First-principles data

Q: What does HSE06 give for a substitutional calcium impurity at the yttrium site in cubic yttrium oxide (site 8a, first coordination shell 6 × O, average site–O distance 2.28 Å) (remark: not checked against measurements)?
A: The most positive stable charge state is 1 e.

Task: estimate the r2SCAN+rVV10 with HSE06 band edges result for a substitutional bromine impurity at the oxygen site in alpha-molybdenum trioxide (4c site, 1-fold coordinated by molybdenum, average site–Mo distance 1.67 Å) (remark: a lower state may be missing; a further charge may be stable; this method missed its lab check).
Answer: most positive stable charge state 1 e and q<sub>min</sub> (lowest stable charge state) 0.00 e

Q: What does HSE06 give for a molybdenum interstitial in ordered ZnSe<sub>0.25</sub>S<sub>0.75</sub> (P-43m, #215) (alloy with ordered site occupancies) (remark: a lower state may be missing; this method missed its lab check)?
A: The most positive stable charge state is 3 e and the q<sub>min</sub> (lowest stable charge state) is 0.00 e.

Q: What does DD-RSH-CAM give for Ba on Zn's site in zinc-blende ZnSe (F-43m)?
A: The most positive stable charge state is 2 e and the q<sub>min</sub> (lowest stable charge state) is 0.00 e.

Q: What does DD-RSH-CAM give for a substitutional antimony impurity at the selenium site in orthorhombic germanium selenide (remark: a charge may not be stable; this method missed its lab check)?
A: The most positive stable charge state is 1 e.

Task: estimate the r2SCAN with HSE06 band edges result for a substitutional erbium impurity at the silicon site in alpha-silicon nitride (6c site, 4-fold coordinated by nitrogen, average site–N distance 1.74 Å) (remark: a further charge may be stable; this method missed its lab check).
Answer: most positive stable charge state 1 e

Q: What does r2SCAN+rVV10 with HSE06 band edges give for a silver interstitial in ordered AlSb<sub>0.75</sub>As<sub>0.25</sub> (P-43m, #215) (alloy with ordered site occupancies) (remark: a lower state may be missing)?
A: The most positive stable charge state is 1 e and the q<sub>min</sub> (lowest stable charge state) is 0.00 e.

Q: What does r2SCAN with HSE06 band edges give for a potassium interstitial in ordered Mg<sub>0.5</sub>Zn<sub>0.5</sub>O (Pmc2<sub>1</sub>, #26) (alloy with ordered site occupancies) (remark: a lower state may be missing)?
A: The most positive stable charge state is 1 e and the q<sub>min</sub> (lowest stable charge state) is 0.00 e.

Task: estimate the HSE06 result for a substitutional scandium impurity at the barium site in tetragonal perovskite barium titanate (remark: the perfect host is probably unstable at 0 K; a further charge may be stable; this method missed its lab check).
Answer: most positive stable charge state 1 e and q<sub>min</sub> (lowest stable charge state) 0.00 e

Q: What does r2SCAN with HSE06 band edges give for a substitutional yttrium impurity at the niobium site in ferroelectric lithium niobate (remark: a further charge may be stable)?
A: The most positive stable charge state is 0.00 e.

Task: estimate the DD-RSH-CAM result for a substitutional cerium impurity at the lead site in tetragonal lead titanate (remark: a further charge may be stable; not checked against measurements).
Answer: most positive stable charge state 2 e and q<sub>min</sub> (lowest stable charge state) 0.00 e

Task: estimate the HSE06 result for a silver interstitial in antiferroelectric lead zirconate (remark: a lower state may be missing; the carriers may be the host's own; a further charge may be stable; this method missed its lab check).
Answer: most positive stable charge state 3 e and q<sub>min</sub> (lowest stable charge state) -1 e

Task: estimate the DD-RSH-CAM result for a substitutional calcium impurity at the gallium site in ordered Ga<sub>0.25</sub>Al<sub>0.75</sub>P (P-43m, #215) (alloy with ordered site occupancies) (remark: a lower state may be missing; a charge may not be stable; a further charge may be stable; this method missed its lab check).
Answer: most positive stable charge state 1 e

Task: estimate the HSE06 result for C on Cd's site in zinc-blende CdTe (F-43m).
Answer: most positive stable charge state 2 e and q<sub>min</sub> (lowest stable charge state) 0.00 e

Q: What does r2SCAN with HSE06 band edges give for a substitutional platinum impurity at the aluminum site in ordered In<sub>0.125</sub>Al<sub>0.875</sub>N (Cm, #8) (atomically ordered alloy, substitution at the 2a Wyckoff site, 4 neighbouring N atoms, average site–N distance 1.91 Å)?
A: The most positive stable charge state is 2 e and the q<sub>min</sub> (lowest stable charge state) is -3 e.

Task: estimate the HSE06 result for interstitial Cr in BiSbTe3 (P2/m) (an ordered alloy) (remark: a lower state may be missing; a charge may not be stable; a further charge may be stable; this method missed its lab check).
Answer: most positive stable charge state 3 e